Zn3SSe2 (space group P3m1), (11-20) surface, 4.0 Å film / DFT (LDA) / electron affinity 3.44 eV
Ge3SSeTe (0 1 0) surface (space group Cm), slab thickness = 4.0 Å / DFT-PBEsol / electron affinity 4.15 eV
HfZrO4 (space group Pmmn), (010) surface, 5.4 Å film / DFT-PBEsol / electron affinity 2.19 eV
3R-MoSSe (space group R3m), sheet, 1 layer / DFT (LDA) (remark: doubtful) / electron affinity 4.56 eV
1T-HfS2 (space group P-3m1), freestanding sheet, thickness of 2 layers / DFT-r2SCAN / electron affinity 5.11 eV
ordered Ga0.4Al0.6As (11-20) surface (space group R3m), slab thickness = 4.1 Å / DFT-PBEsol / electron affinity 3.57 eV
Bi2SSeTe (space group R3m), freestanding sheet, thickness of 2 layers / PBE+D3(BJ) (remark: doubtful) / electron affinity 4.42 eV
TiZnAs2S8 (space group C2), freestanding sheet, thickness 1 layer / DFT-HSE06 / electron affinity 5.22 eV
Al2Ga2SiO8 (0 0 1) surface (space group C2/m), slab thickness = 22.5 Å / DFT-PBEsol / electron affinity 5.09 eV
CsI3 (space group Pnma), (010) surface, 10.2 Å film / DFT (LDA) / electron affinity 4.01 eV
WS2, freestanding sheet / DFT-PBEsol / electron affinity 3.97 eV
SnBaF6 (11-20) surface (space group R-3), slab thickness = 7.6 Å / DFT-r2SCAN / electron affinity 3.81 eV
ordered Cd0.5Zn0.5Se (11-20) surface (space group P3m1), slab thickness = 6.2 Å / DFT (LDA) / electron affinity 3.98 eV
beta-Ge3N4 (0001) surface, slab thickness = 7.7 Å / DFT-PBEsol / electron affinity 5.14 eV
ThTe2I2 (space group C2/m), freestanding sheet, thickness 1 layer / rVV10 / electron affinity 4.24 eV
RbInS2 (space group I-42d), (110) surface, 7.8 Å film / HSE06@PBE / electron affinity 2.47 eV
Sn2MgBr6 (10-10) surface (space group P-31m), slab thickness = 12.3 Å / DFT-HSE06 / electron affinity 3.63 eV
theta-Al2O3 (1 0 0) surface, slab thickness = 11.5 Å / DFT (LDA) / electron affinity 2.89 eV; vs experiment: Al2O3 (amorphous): electron affinity = 3 eV
ordered Mg0.2Cd0.2Zn0.6Se (1 0 0) surface (space group Imm2), slab thickness = 8.2 Å / HSEsol / electron affinity 3.70 eV
ordered Si0.5Ge0.25Sn0.25 (11-20) surface (space group P3m1), H-capped slab of thickness 4.1 Å / DFT (LDA) / electron affinity 2.78 eV
WSe2, freestanding sheet / revTPSS / electron affinity 3.48 eV
Cd2SbPO6, freestanding sheet / DFT-HSE06 (remark: doubtful) / electron affinity 5.43 eV
Li2BaGeS4 (1 0 0) surface (space group I-42m), slab thickness = 13.4 Å / r2SCAN+D3(BJ) / electron affinity 3.74 eV
ordered Si0.5Ge0.5 (10-10) surface (space group P63mc), H-capped slab of thickness 6.8 Å / DFT-PBEsol / electron affinity 3.63 eV